| crystal | space group | case | method | remark | result |
|---|---|---|---|---|---|
| MoV2N3 | R32, no. 155 | in the Ta2MoN3 lattice | r2SCAN meta-GGA | - | mean nearest-neighbour (NN) spacing 2.191 Å; average of the 6 shortest interatomic distances from the V site 2.207 Å |
| TiAg4Te4 | I-42m, no. 121 | - | optB88-vdW | - | E_form -0.22 eV atom⁻¹ |
| LiAgSe | F-43m | - | r2SCAN meta-GGA | - | volume per atom 19.8 Å3/atom |
| ordered In0.5Al0.5N | Pmn2_1, no. 31 | - | r2SCAN meta-GGA | without LO-TO splitting | highest Γ-point phonon frequency 737 cm-1 |
| SnCoFeSi3 | C2, no. 5 | - | r²SCAN-L | doubtful: it includes the strain energy of another functional's geometry | E_form 0.08 eV atom⁻¹ |
| SnKO3 | P4mm, no. 99 | - | HSE06 hybrid DFT | - | E_form -1.03 eV atom⁻¹ |
| ordered In0.2Al0.8P | R3m, no. 160 | (0001) in-plane biaxial strain of +1% | r2SCAN meta-GGA | - | strain energy per atom 2.479 meV/atom; average of the two in-plane principal stresses (tension taken as positive) 1.833 GPa |
| PdHfSc2 | P4/mmm, no. 123 | in the Sc2HfCu lattice | vdW-DF3-opt2 | - | electronic density of states near the Fermi level (within about 0.2 eV) 1.195 states/eV per atom; mean Fermi velocity ⟨v_F⟩ 2.766 10⁵ m/s |
| CuNa2PS4 | I-42m, no. 121 | - | r2SCAN meta-GGA | without LO-TO splitting | highest Γ-point phonon frequency 521 cm-1 |
| face-centered tetragonal In | - | - | DFT (PBEsol) | doubtful: the k-mesh, or the interpolation on it, may be too coarse | electronic density of states near the Fermi level (within about 0.2 eV) 0.432 states/eV per atom |
| Rb2K2Ag2AsP | Pm | - | DFT (PBEsol) | - | bulk modulus B 22 GPa |
| Cd2Pb2S3Te | Cm, no. 8 | - | PET-MAD-S 1.6 (machine-learned potential) | - | Hill-averaged shear modulus G_H 17.48 GPa; Young's modulus E in the Hill approximation 46.24 GPa; Poisson's ratio (Voigt–Reuss–Hill average) 0.322; polycrystalline longitudinal sound velocity 3.118 km s⁻¹; polycrystalline transverse sound velocity 1.597 km s⁻¹; Debye temperature from elastic wave velocities 179.5 K |
| TaZrSi | I4/mmm, no. 139 | - | optB88-vdW | - | softest optical mode frequency at q = 0 (negative if unstable) 130.2 cm-1 |
| ZnHgCdS3 | Cm, no. 8 | - | r2SCAN meta-GGA | - | softest optical mode frequency at q = 0 (negative if unstable) 33.12 cm-1; mean phonon thermal conductivity κ_ph at a temperature of 300 K 2.246 W m⁻¹ K⁻¹; Tr(κ_L)/3 at 300 K with zero isotopic mass variance 2.274 W m⁻¹ K⁻¹ |
| In2Al2N3Sb | Pm | +1.5% biaxial strain in the (100) plane | r2SCAN meta-GGA | - | theoretical E_gap 0.00 eV |
| GaBaH5 | P2_1, no. 4 | - | evGW0@r²SCAN | - | theoretical minimum vertical band gap 5.641 eV |
| SrHN | Cmcm, no. 63 | - | r²SCAN+D3(BJ) | - | theoretical E_gap 1.75 eV |
| TaCsOBrF3 | P1, no. 1 | - | HSE06+D3(BJ) | - | theoretical E_gap 4.41 eV |
| BN | F-43m | +3.6% uniaxial strain along [111], other dimensions held | DFT (PBEsol) | - | strain energy per atom 21.55 meV/atom; uniaxial tensile stress (negative in compression) 31.50 GPa |
| Cd3MgSeS3 | Amm2, no. 38 | - | MACE-MPA-0 (machine-learned potential) | - | bulk modulus B 48 GPa |
| YFrSe2 | R-3m, no. 166 | -0.8% uniaxial strain parallel to [11-20] | PET-MAD-S 1.6 (machine-learned potential) | - | volume per atom 33.8 Å3/atom |
| NaCaCdInBr6 | R3 | - | DFT (PBEsol) | - | polycrystalline transverse sound velocity 1.334 km s⁻¹; Debye temperature from elastic wave velocities 142.3 K |
| AlYSi2 | P-3m1, no. 164 | - | SevenNet-l3i5 (machine-learned potential) | - | Hill-averaged shear modulus G_H 19.09 GPa; Young's modulus E in the Hill approximation 53.09 GPa; elastic stiffness constant C11 109.7 GPa; elastic stiffness constant C12 81.62 GPa; elastic stiffness constant C13 63.73 GPa; elastic stiffness constant C33 96.24 GPa |
| TaNb3Mo3Pt | Pmmm | - | HSE06 hybrid DFT | - | theoretical E_gap 0.00 eV |
| GaSb3STe5 | R3m, no. 160 | under an applied pressure of 4 GPa | rVV10 | without LO-TO splitting | highest Γ-point phonon frequency 212 cm-1 |
| SnGaYAg | Pmmm, no. 47 | - | DFT-LDA | - | volume per atom 20.2 Å3/atom |
| Ba2HFCl2 | P-4m2, no. 115 | - | TPSS | doubtful | direction-averaged hole mass m_h (harmonic mean) 4.048 m_e |
| AlAg2LiF6 | Fm-3m, no. 225 | - | MS0 | - | E_form -2.43 eV atom⁻¹ |
| Pd2InF8 | C2/m | +1% uniaxial strain along [010], other dimensions held | rMS-RPBEl | - | electronic density of states near the Fermi level (within about 0.4 eV) 0.219 states/eV per atom |
| Hg5Se4Te | R3m | -2.4% uniaxial strain along [0001] | DFT (PBEsol) | without LO-TO splitting | highest Γ-point phonon frequency 176 cm-1 |
| Ti2PbO5 | C2, no. 5 | - | r²SCAN+rVV10 | doubtful | average electron effective mass 1.91 m_e |
| ZrHf3Al2C2 | P3m1 | - | r²SCAN+rVV10 | - | electronic density of states near the Fermi level (within about 0.2 eV) 0.292 states/eV per atom |